Relaxed structures from a DFT study of a neutral N atom on Ge's site in H-covered Ge(001)-2×1

They can include metastable forms and reference structures, such as a clean host or a free molecule. Learned potentials proposed many of the starting structures, and made any amorphous part.

A slab (Ge111H24N), relaxed in r2SCAN+rVV10 with the first 32 atoms held:
136
Lattice="11.3144 0 0 0 11.3144 0 0 0 32.5" pbc="T T F"
H 3.415 0.586 6
H 9.072 0.586 6
H 5.071 2.242 6
H 10.728 2.242 6
H 0.586 3.415 6
H 6.244 3.415 6
H 2.242 5.071 6
H 7.899 5.071 6
H 3.415 6.244 6
H 9.072 6.244 6
H 5.071 7.899 6
H 10.728 7.899 6
H 0.586 9.072 6
H 6.244 9.072 6
H 2.242 10.728 6
H 7.899 10.728 6
Ge 4.243 1.414 7
Ge 9.9 1.414 7
Ge 1.414 4.243 7
Ge 7.072 4.243 7
Ge 4.243 7.072 7
Ge 9.9 7.072 7
Ge 1.414 9.9 7
Ge 7.072 9.9 7
Ge 0 0 8.414
Ge 5.657 0 8.414
Ge 2.829 2.829 8.414
Ge 8.486 2.829 8.414
Ge 0 5.657 8.414
Ge 5.657 5.657 8.414
Ge 2.829 8.486 8.414
Ge 8.486 8.486 8.414
Ge 1.414 1.414 9.818
Ge 7.071 1.414 9.825
Ge 4.243 4.243 9.824
Ge 9.901 4.243 9.818
Ge 1.414 7.071 9.825
Ge 7.072 7.072 9.818
Ge 4.243 9.901 9.818
Ge 9.9 9.9 9.825
Ge 2.829 0 11.226
Ge 8.486 0 11.239
Ge 0 2.829 11.227
Ge 5.657 2.829 11.238
Ge 2.829 5.657 11.238
Ge 8.486 5.657 11.225
Ge 0 8.486 11.239
Ge 5.657 8.486 11.225
Ge 4.238 1.41 12.645
Ge 9.905 1.42 12.645
Ge 1.41 4.238 12.645
Ge 7.077 4.249 12.643
Ge 4.249 7.077 12.643
Ge 9.895 7.066 12.645
Ge 1.42 9.905 12.645
Ge 7.066 9.895 12.645
Ge 0.009 0.009 14.056
Ge 2.82 2.82 14.06
Ge 8.494 2.839 14.055
Ge 11.307 5.649 14.058
Ge 5.669 5.669 14.054
Ge 2.839 8.494 14.055
Ge 8.475 8.475 14.058
Ge 5.649 11.307 14.058
Ge 7.072 1.417 15.444
Ge 4.247 4.246 15.442
Ge 1.417 7.072 15.444
Ge 9.899 9.899 15.442
Ge 1.413 1.414 15.498
Ge 9.9 4.242 15.495
Ge 7.071 7.072 15.502
Ge 4.242 9.9 15.495
Ge 8.486 0.002 16.844
Ge 5.655 2.83 16.848
Ge 2.831 5.656 16.847
Ge 0.002 8.486 16.844
Ge 11.313 2.83 16.92
Ge 8.492 5.657 16.925
Ge 5.657 8.493 16.925
Ge 2.83 11.313 16.921
Ge 4.267 1.444 18.299
Ge 9.875 1.383 18.298
Ge 7.049 4.211 18.3
Ge 1.445 4.267 18.297
Ge 4.212 7.049 18.299
Ge 9.942 7.095 18.299
Ge 1.384 9.875 18.298
Ge 7.096 9.943 18.3
Ge 5.697 0.061 19.723
Ge 8.448 2.777 19.717
Ge 2.854 2.854 19.714
Ge 5.621 5.62 19.703
Ge 0.061 5.697 19.72
Ge 2.779 8.448 19.716
Ge 8.541 8.541 19.687
Ge 11.287 11.286 19.719
Ge 9.925 4.218 20.996
Ge 7.088 7.088 20.97
Ge 4.22 9.922 20.999
Ge 1.414 1.412 21.05
Ge 4.237 4.235 21.214
Ge 9.908 9.907 21.229
Ge 7.072 1.432 21.278
Ge 1.433 7.07 21.275
Ge 8.508 5.661 22.313
Ge 5.66 8.502 22.317
Ge 11.308 2.827 22.42
Ge 2.831 11.308 22.421
Ge 5.642 2.881 22.723
Ge 2.88 5.64 22.719
Ge 11.311 8.501 22.702
Ge 8.501 11.307 22.705
Ge 7.108 4.526 23.945
Ge 9.799 6.951 23.93
Ge 4.526 7.1 23.949
Ge 6.953 9.791 23.933
Ge 4.16 1.336 23.987
Ge 9.953 1.526 24.004
Ge 1.339 4.155 23.983
Ge 1.528 9.953 24.003
N 6.311 6.297 24.727
Ge 7.747 7.739 25.034
Ge 0.531 0.53 25.246
Ge 8.952 3.452 25.224
Ge 10.783 5.137 25.23
Ge 3.451 8.948 25.224
Ge 5.139 10.777 25.233
Ge 2.293 2.291 25.254
H 6.052 6.038 25.685
H 7.792 7.783 26.577
H 0.164 0.162 26.697
H 2.689 2.691 26.688
H 8.588 3.074 26.674
H 11.154 5.577 26.658
H 3.07 8.587 26.673
H 5.577 11.147 26.662

A slab (Ge111H24N, net moment 1 μB), relaxed in r2SCAN+rVV10 with the first 32 atoms held:
136
Lattice="11.3144 0 0 0 11.3144 0 0 0 32.5" pbc="T T F"
H 3.415 0.586 6
H 9.072 0.586 6
H 5.071 2.242 6
H 10.728 2.242 6
H 0.586 3.415 6
H 6.244 3.415 6
H 2.242 5.071 6
H 7.899 5.071 6
H 3.415 6.244 6
H 9.072 6.244 6
H 5.071 7.899 6
H 10.728 7.899 6
H 0.586 9.072 6
H 6.244 9.072 6
H 2.242 10.728 6
H 7.899 10.728 6
Ge 4.243 1.414 7
Ge 9.9 1.414 7
Ge 1.414 4.243 7
Ge 7.072 4.243 7
Ge 4.243 7.072 7
Ge 9.9 7.072 7
Ge 1.414 9.9 7
Ge 7.072 9.9 7
Ge 0 0 8.414
Ge 5.657 0 8.414
Ge 2.829 2.829 8.414
Ge 8.486 2.829 8.414
Ge 0 5.657 8.414
Ge 5.657 5.657 8.414
Ge 2.829 8.486 8.414
Ge 8.486 8.486 8.414
Ge 1.415 1.414 9.819
Ge 7.071 1.414 9.823
Ge 4.243 4.243 9.823
Ge 9.898 4.245 9.82
Ge 1.415 7.072 9.823
Ge 7.074 7.069 9.82
Ge 4.243 9.9 9.819
Ge 9.9 9.9 9.823
Ge 2.829 0 11.23
Ge 8.486 0 11.235
Ge 5.656 2.827 11.235
Ge 11.313 2.83 11.224
Ge 2.829 5.657 11.235
Ge 8.486 5.657 11.238
Ge 0.001 8.487 11.236
Ge 5.658 8.485 11.224
Ge 4.239 1.411 12.646
Ge 9.903 1.42 12.64
Ge 1.409 4.24 12.64
Ge 4.248 7.075 12.64
Ge 1.418 9.904 12.647
Ge 7.068 9.895 12.64
Ge 7.069 4.24 12.65
Ge 9.903 7.074 12.65
Ge 0.003 0.01 14.054
Ge 2.819 2.826 14.054
Ge 8.488 2.825 14.06
Ge 0.003 5.654 14.06
Ge 5.653 5.66 14.06
Ge 2.839 8.489 14.054
Ge 8.483 8.489 14.06
Ge 5.654 11.305 14.054
Ge 1.411 1.418 15.484
Ge 7.075 1.395 15.46
Ge 4.224 4.246 15.46
Ge 9.895 4.247 15.476
Ge 1.433 7.068 15.461
Ge 7.076 7.067 15.477
Ge 4.247 9.897 15.484
Ge 9.896 9.919 15.46
Ge 5.65 2.822 16.835
Ge 0.007 8.493 16.836
Ge 2.829 0.001 16.896
Ge 8.486 0 16.903
Ge 11.305 2.839 16.897
Ge 2.829 5.657 16.903
Ge 8.485 5.657 16.904
Ge 5.667 8.476 16.898
Ge 4.262 1.434 18.279
Ge 9.877 1.447 18.321
Ge 7.041 4.212 18.272
Ge 1.382 4.266 18.32
Ge 4.275 7.047 18.32
Ge 9.931 7.102 18.271
Ge 1.396 9.881 18.279
Ge 7.095 9.868 18.321
Ge 5.686 0.011 19.679
Ge 2.84 2.857 19.679
Ge 8.435 2.861 19.75
Ge 5.69 5.605 19.749
Ge 11.282 5.708 19.749
Ge 2.818 8.458 19.678
Ge 8.537 8.453 19.749
Ge 11.286 11.303 19.678
Ge 1.394 1.435 21.006
Ge 4.264 9.879 21.006
Ge 7.064 1.392 21.168
Ge 4.222 4.234 21.167
Ge 9.728 4.415 21.163
Ge 7.244 6.899 21.162
Ge 1.437 7.08 21.167
Ge 9.908 9.922 21.167
N 8.487 5.656 22.279
Ge 2.829 0 22.375
Ge 11.261 2.882 22.355
Ge 5.712 8.432 22.355
Ge 8.487 -0.001 22.631
Ge 5.681 2.852 22.569
Ge 2.83 5.656 22.63
Ge 11.292 8.462 22.568
Ge 7.324 4.493 23.528
Ge 9.65 6.82 23.528
Ge 4.183 1.353 23.933
Ge 9.982 1.495 23.912
Ge 1.335 4.162 23.912
Ge 4.324 7.151 23.911
Ge 6.991 9.818 23.912
Ge 1.476 9.96 23.933
Ge 8.979 3.431 24.997
Ge 10.713 5.165 24.997
Ge 6.261 6.148 24.996
Ge 7.995 7.882 24.996
Ge 0.528 0.536 25.185
Ge 2.293 2.3 25.184
Ge 3.366 9.012 25.184
Ge 5.13 10.777 25.185
H 8.337 3.209 26.376
H 6.038 5.505 26.375
H 10.936 5.809 26.375
H 8.636 8.105 26.376
H 0.144 0.176 26.631
H 2.653 2.685 26.63
H 3.005 8.627 26.63
H 5.514 11.135 26.631

A slab (Ge111H24N, net moment 1 μB), relaxed in r2SCAN+rVV10 with the first 32 atoms held:
136
Lattice="11.3144 0 0 0 11.3144 0 0 0 32.5" pbc="T T F"
H 3.415 0.586 6
H 9.072 0.586 6
H 5.071 2.242 6
H 10.728 2.242 6
H 0.586 3.415 6
H 6.244 3.415 6
H 2.242 5.071 6
H 7.899 5.071 6
H 3.415 6.244 6
H 9.072 6.244 6
H 5.071 7.899 6
H 10.728 7.899 6
H 0.586 9.072 6
H 6.244 9.072 6
H 2.242 10.728 6
H 7.899 10.728 6
Ge 4.243 1.414 7
Ge 9.9 1.414 7
Ge 1.414 4.243 7
Ge 7.072 4.243 7
Ge 4.243 7.072 7
Ge 9.9 7.072 7
Ge 1.414 9.9 7
Ge 7.072 9.9 7
Ge 0 0 8.414
Ge 5.657 0 8.414
Ge 2.829 2.829 8.414
Ge 8.486 2.829 8.414
Ge 0 5.657 8.414
Ge 5.657 5.657 8.414
Ge 2.829 8.486 8.414
Ge 8.486 8.486 8.414
Ge 1.414 1.414 9.82
Ge 7.072 1.414 9.822
Ge 4.243 4.243 9.822
Ge 9.901 4.242 9.817
Ge 1.414 7.071 9.822
Ge 7.072 7.071 9.826
Ge 4.242 9.901 9.817
Ge 9.9 9.9 9.822
Ge 2.83 -0.001 11.228
Ge 8.485 0 11.234
Ge -0.001 2.83 11.228
Ge 5.658 2.829 11.234
Ge 2.829 5.658 11.234
Ge 8.491 5.651 11.232
Ge 0 8.485 11.234
Ge 5.652 8.491 11.232
Ge 4.242 1.411 12.642
Ge 9.901 1.417 12.642
Ge 1.412 4.242 12.642
Ge 7.079 4.237 12.647
Ge 4.238 7.079 12.647
Ge 9.905 7.064 12.647
Ge 1.417 9.901 12.642
Ge 7.064 9.905 12.647
Ge 0.004 0.004 14.049
Ge 2.825 2.825 14.049
Ge 5.667 5.666 14.044
Ge 8.477 8.476 14.045
Ge 5.654 0.011 14.068
Ge 8.489 2.817 14.068
Ge 0.011 5.654 14.068
Ge 2.818 8.489 14.068
Ge 4.25 4.249 15.436
Ge 9.894 9.894 15.436
Ge 1.415 1.414 15.472
Ge 7.072 1.413 15.498
Ge 9.903 4.239 15.474
Ge 1.414 7.071 15.497
Ge 7.072 7.071 15.478
Ge 4.24 9.903 15.474
Ge 2.828 0.002 16.89
Ge 0.002 2.827 16.89
Ge 5.658 2.879 16.878
Ge 2.879 5.658 16.878
Ge 8.49 5.652 16.89
Ge 5.653 8.489 16.89
Ge 11.264 8.485 16.879
Ge 8.486 11.263 16.879
Ge 4.265 1.445 18.265
Ge 9.88 1.383 18.265
Ge 1.446 4.264 18.265
Ge 7.059 4.289 18.336
Ge 4.29 7.058 18.335
Ge 9.854 7.082 18.335
Ge 1.384 9.879 18.265
Ge 7.084 9.853 18.336
Ge 5.689 0.038 19.664
Ge 8.456 2.791 19.664
Ge 2.881 2.879 19.667
Ge 0.039 5.688 19.664
Ge 2.792 8.455 19.664
Ge 11.265 11.263 19.667
Ge 5.807 5.805 19.859
Ge 8.338 8.337 19.86
Ge 1.416 1.414 20.972
Ge 9.849 4.295 20.955
N 7.074 7.072 20.975
Ge 4.296 9.848 20.955
Ge 7.073 1.414 21.171
Ge 4.287 4.285 21.157
Ge 1.416 7.071 21.171
Ge 9.858 9.858 21.159
Ge 8.306 5.839 22.118
Ge 5.841 8.304 22.118
Ge 11.291 2.853 22.328
Ge 2.855 11.29 22.329
Ge 8.507 -0.001 22.602
Ge 5.639 2.829 22.6
Ge 2.831 5.637 22.599
Ge 0.001 8.505 22.601
Ge 7.123 4.406 23.763
Ge 9.738 7.022 23.763
Ge 4.408 7.12 23.762
Ge 7.023 9.736 23.764
Ge 4.165 1.327 23.892
Ge 9.982 1.502 23.891
Ge 1.329 4.163 23.89
Ge 1.503 9.98 23.891
Ge 8.977 3.419 25.029
Ge 10.727 5.17 25.028
Ge 3.42 8.973 25.028
Ge 5.17 10.724 25.029
Ge 6.193 6.191 25.136
Ge 7.953 7.951 25.137
Ge 0.535 0.533 25.156
Ge 2.297 2.296 25.155
H 8.501 3.131 26.465
H 11.016 5.646 26.463
H 3.132 8.495 26.463
H 5.645 11.011 26.465
H 0.157 0.156 26.599
H 2.673 2.675 26.598
H 5.782 5.782 26.56
H 8.363 8.361 26.56

A slab (Ge111H24N, net moment 1 μB), relaxed in r2SCAN+rVV10 with the first 32 atoms held:
136
Lattice="11.3144 0 0 0 11.3144 0 0 0 32.5" pbc="T T F"
H 3.415 0.586 6
H 9.072 0.586 6
H 5.071 2.242 6
H 10.728 2.242 6
H 0.586 3.415 6
H 6.244 3.415 6
H 2.242 5.071 6
H 7.899 5.071 6
H 3.415 6.244 6
H 9.072 6.244 6
H 5.071 7.899 6
H 10.728 7.899 6
H 0.586 9.072 6
H 6.244 9.072 6
H 2.242 10.728 6
H 7.899 10.728 6
Ge 4.243 1.414 7
Ge 9.9 1.414 7
Ge 1.414 4.243 7
Ge 7.072 4.243 7
Ge 4.243 7.072 7
Ge 9.9 7.072 7
Ge 1.414 9.9 7
Ge 7.072 9.9 7
Ge 0 0 8.414
Ge 5.657 0 8.414
Ge 2.829 2.829 8.414
Ge 8.486 2.829 8.414
Ge 0 5.657 8.414
Ge 5.657 5.657 8.414
Ge 2.829 8.486 8.414
Ge 8.486 8.486 8.414
Ge 1.416 1.416 9.816
Ge 7.073 1.409 9.826
Ge 4.237 4.244 9.826
Ge 9.908 4.24 9.82
Ge 1.413 7.069 9.823
Ge 7.069 7.079 9.82
Ge 4.245 9.901 9.816
Ge 9.898 9.899 9.823
Ge 2.831 0.003 11.22
Ge 0.016 2.83 11.237
Ge 5.658 2.829 11.23
Ge 2.816 5.654 11.245
Ge 8.483 5.654 11.214
Ge 5.659 8.502 11.237
Ge 11.31 8.482 11.231
Ge 8.483 11.301 11.246
Ge 4.242 1.413 12.638
Ge 9.908 1.415 12.63
Ge 7.076 4.247 12.632
Ge 4.244 7.079 12.63
Ge 9.888 7.059 12.632
Ge 1.419 9.904 12.625
Ge 1.416 4.235 12.686
Ge 7.064 9.901 12.687
Ge 0.011 0.003 14.035
Ge 8.496 2.832 14.035
Ge 5.661 5.667 14.035
Ge 2.832 8.496 14.035
Ge 5.648 0.041 14.09
Ge 2.87 2.819 14.09
Ge 11.264 5.645 14.074
Ge 8.474 8.434 14.074
Ge 1.403 7.07 15.412
Ge 9.899 9.888 15.412
Ge 1.419 1.41 15.468
Ge 7.082 1.486 15.491
Ge 9.837 4.231 15.523
Ge 4.315 4.252 15.491
Ge 7.06 7.007 15.524
Ge 4.239 9.904 15.468
Ge 2.819 5.655 16.801
Ge 11.28 8.451 16.805
Ge 8.484 11.304 16.801
Ge 2.849 0.02 16.882
Ge 11.309 2.822 16.875
Ge 5.65 8.48 16.875
Ge 5.834 3.005 17.017
Ge 8.307 5.477 17.048
Ge 9.808 1.438 18.231
N 7.03 4.201 18.248
Ge 1.435 4.264 18.245
Ge 4.267 6.978 18.231
Ge 9.866 7.037 18.246
Ge 1.377 9.862 18.233
Ge 7.093 9.92 18.246
Ge 4.318 1.488 18.257
Ge 8.257 2.966 19.453
Ge 5.795 5.427 19.452
Ge 5.679 0.024 19.65
Ge 2.854 2.85 19.65
Ge 0.027 5.691 19.648
Ge 2.806 8.412 19.63
Ge 8.52 8.511 19.648
Ge 11.241 11.291 19.63
Ge 1.395 1.394 20.932
Ge 9.819 4.248 20.868
Ge 7.077 6.988 20.868
Ge 4.224 9.879 20.932
Ge 7.048 1.476 21.084
Ge 4.307 4.218 21.083
Ge 1.414 7.067 21.145
Ge 9.897 9.898 21.145
Ge 11.236 2.8 22.237
Ge 5.63 8.406 22.237
Ge 8.481 5.651 22.311
Ge 2.812 11.296 22.303
Ge 8.468 0.028 22.538
Ge 2.859 5.637 22.536
Ge 5.648 2.818 22.605
Ge 11.31 8.48 22.596
Ge 1.304 4.138 23.77
Ge 6.968 9.787 23.771
Ge 4.144 1.313 23.865
Ge 9.959 1.489 23.857
Ge 7.153 4.322 23.879
Ge 9.814 6.984 23.868
Ge 4.319 7.127 23.855
Ge 1.488 9.972 23.875
Ge 0.513 0.528 25.11
Ge 2.262 2.298 25.077
Ge 9.027 3.362 25.126
Ge 10.802 5.115 25.094
Ge 6.191 6.196 25.125
Ge 7.946 7.971 25.095
Ge 3.358 8.995 25.109
Ge 5.128 10.744 25.077
H 2.615 2.735 26.509
H 11.225 5.479 26.528
H 8.309 8.393 26.529
H 5.563 11.097 26.511
H 0.127 0.171 26.555
H 8.67 2.985 26.574
H 5.814 5.837 26.572
H 3.002 8.609 26.554

A slab (Ge111H24N, net moment 1 μB), relaxed in r2SCAN+rVV10 with the first 32 atoms held:
136
Lattice="11.3144 0 0 0 11.3144 0 0 0 32.5" pbc="T T F"
H 3.415 0.586 6
H 9.072 0.586 6
H 5.071 2.242 6
H 10.728 2.242 6
H 0.586 3.415 6
H 6.244 3.415 6
H 2.242 5.071 6
H 7.899 5.071 6
H 3.415 6.244 6
H 9.072 6.244 6
H 5.071 7.899 6
H 10.728 7.899 6
H 0.586 9.072 6
H 6.244 9.072 6
H 2.242 10.728 6
H 7.899 10.728 6
Ge 4.243 1.414 7
Ge 9.9 1.414 7
Ge 1.414 4.243 7
Ge 7.072 4.243 7
Ge 4.243 7.072 7
Ge 9.9 7.072 7
Ge 1.414 9.9 7
Ge 7.072 9.9 7
Ge 0 0 8.414
Ge 5.657 0 8.414
Ge 2.829 2.829 8.414
Ge 8.486 2.829 8.414
Ge 0 5.657 8.414
Ge 5.657 5.657 8.414
Ge 2.829 8.486 8.414
Ge 8.486 8.486 8.414
Ge 1.413 1.413 9.806
Ge 7.065 1.447 9.838
Ge 4.242 4.241 9.813
Ge 9.865 4.252 9.833
Ge 1.447 7.064 9.838
Ge 7.073 7.073 9.806
Ge 4.252 9.865 9.833
Ge 9.902 9.902 9.814
Ge 8.483 0.009 11.212
Ge 11.307 2.834 11.197
Ge 0.009 8.483 11.212
Ge 2.834 11.307 11.197
Ge 5.649 2.886 11.272
Ge 2.886 5.648 11.272
Ge 8.424 5.667 11.263
Ge 5.667 8.424 11.263
Ge 4.236 1.407 12.603
Ge 9.877 1.452 12.605
Ge 1.408 4.236 12.603
Ge 9.897 7.07 12.604
Ge 1.452 9.877 12.605
Ge 7.07 9.897 12.604
Ge 6.899 4.421 12.786
Ge 4.421 6.899 12.786
Ge 0.013 0.013 13.996
Ge 2.884 2.883 13.994
Ge 8.44 2.896 14.016
N 5.659 5.659 13.991
Ge 11.308 5.651 14.008
Ge 2.896 8.44 14.016
Ge 8.425 8.425 13.996
Ge 5.651 11.308 14.008
Ge 4.431 4.43 15.185
Ge 6.894 6.894 15.236
Ge 1.445 1.445 15.419
Ge 7.08 1.415 15.385
Ge 9.903 4.241 15.436
Ge 1.416 7.08 15.385
Ge 4.242 9.903 15.436
Ge 9.88 9.879 15.369
Ge 5.677 2.906 16.701
Ge 2.906 5.676 16.701
Ge 2.829 0.013 16.839
Ge 0.013 2.828 16.839
Ge 8.42 5.65 16.775
Ge 5.651 8.42 16.774
Ge 11.311 8.496 16.768
Ge 8.496 11.311 16.768
Ge 9.884 1.386 18.213
Ge 4.273 1.495 18.157
Ge 7.052 4.218 18.215
Ge 1.495 4.273 18.156
Ge 4.219 7.052 18.215
Ge 9.885 7.103 18.16
Ge 1.387 9.883 18.212
Ge 7.104 9.884 18.16
Ge 0.044 5.699 19.55
Ge 5.7 0.044 19.55
Ge 8.461 2.794 19.617
Ge 2.877 2.876 19.61
Ge 5.627 5.626 19.619
Ge 2.795 8.46 19.617
Ge 8.523 8.522 19.61
Ge 11.285 11.284 19.627
Ge 1.427 1.425 20.918
Ge 9.927 4.251 20.894
Ge 7.078 7.077 20.92
Ge 4.253 9.926 20.894
Ge 7.074 1.402 21.105
Ge 4.25 4.248 21.13
Ge 1.403 7.072 21.105
Ge 9.902 9.901 21.128
Ge 2.844 0.011 22.281
Ge 0.012 2.842 22.281
Ge 8.509 5.662 22.27
Ge 5.664 8.508 22.27
Ge 8.488 0.004 22.575
Ge 5.666 2.822 22.567
Ge 2.824 5.665 22.567
Ge 0.005 8.486 22.574
Ge 9.993 1.509 23.841
Ge 7.174 4.327 23.83
Ge 4.329 7.172 23.83
Ge 1.51 9.991 23.841
Ge 4.167 1.334 23.856
Ge 1.335 4.166 23.856
Ge 9.823 6.988 23.852
Ge 6.99 9.821 23.853
Ge 0.539 0.537 25.099
Ge 2.302 2.3 25.109
Ge 9.025 3.366 25.107
Ge 10.787 5.128 25.115
Ge 6.192 6.19 25.08
Ge 7.953 7.952 25.102
Ge 3.367 9.023 25.106
Ge 5.129 10.785 25.115
H 0.155 0.153 26.539
H 8.637 2.98 26.544
H 5.802 5.801 26.517
H 8.325 8.324 26.548
H 2.981 8.635 26.544
H 2.678 2.676 26.553
H 11.164 5.508 26.557
H 5.509 11.162 26.557
